DFT results

## Ga6PAs3Sb2 [C2], Si substituting for Ga (next to 2 As, 1 P and 1 Sb), 1 in 24
HSE results
remark: doubtful
substitution energy: 1.72 eV

## Ag3 In1 Mg2 [No. 65]
GGA-PBEsol results
volume: 18.1 Å³ per atom

## In1 Sr1 Zn2 [No. 160]
GGA-PBEsol results
elastic constant C13: 26.68 GPa
elastic constant C33: 60.81 GPa
elastic constant C44: 24.13 GPa
Poisson's ratio (Hill average): 0.255
longitudinal speed of sound in a polycrystal: 3.743 km/s
transverse speed of sound in a polycrystal: 2.147 km/s

## Pt9ZnIn2 [P4/mmm], neutral Pt vacancy (site 1 of 4), 24-atom cell, from the pure elements
r²SCAN results
formation energy: 1.72 eV

## La2RhSn4 [Amm2], (110) surface, 8.1 Å film
r²SCAN results
work function: 3.56 eV

## CuSbSnS4 [Imma], Ti substituting for Sn, 1 in 4
MACE-MPA-0 (machine-learned potential) results
substitution energy: -2.81 eV

## As1 Ga8 P7 [No. 42]
r²SCAN results
lattice constant a: 7.747 Å
lattice constant b: 15.49 Å
lattice constant c: 10.95 Å

## Ni1 Si1 Ta1 [No. 166], (11-20)-oriented surface, 3.9 Å thick film
GGA-PBEsol results
work function: 4.46 eV

## Ag2 Pd1 Y3 [No. 123], Au-on-Pd substitution (Au<sub>Pd</sub>), 1 of 4 replaced
r²SCAN results
density of states within about 0.4 eV of the Fermi level: 0.680 states/eV per atom

## Fe1 Nb2 [No. 139], neutral Fe-on-Nb antisite (Fe<sub>Nb</sub>), calculated in a cell of 27 atoms
GGA-PBEsol results
density of states within about 0.4 eV of the Fermi level: 0.894 states/eV per atom
spin polarisation near the Fermi level: 23.60 %
net spin moment of the cell: 10.14 μB
largest spin moment on one atom: 2.586 μB

## 2H-CuAlO<sub>2</sub> [No. 194], Sc-on-Cu substitution (Sc<sub>Cu</sub>), 1 of 8 replaced
r²SCAN results
lattice constant a: 2.851 Å
lattice constant c: 11.48 Å
mean distance from the doped site to its 2 nearest neighbours: 2.001 Å
change in volume per atom: 2.072 %

## Nb13 Ti3 [No. 38]
OFR2 results
density of states within about 0.4 eV of the Fermi level: 1.518 states/eV per atom

## In5 Sn6 [No. 12], (110)-oriented surface, 16.2 Å thick film
HSE results
calculated band gap: 0.00 eV

## In6AsSb5 [P1], Cd substituting for In (site 3 of 6), 1 in 18
GGA-PBEsol results
calculated gap between filled and empty levels: 0.000 eV

## RuB [P-6m2], (11-20) surface, 5.7 Å film
r2SCAN+SOC results
work function: 4.23 eV

## Ti3In3Al2 [P-62m], (10-10) surface, 12.8 Å film
MS0 results
remark: doubtful: it includes the strain energy of another functional's geometry
surface energy: 1.35 J/m²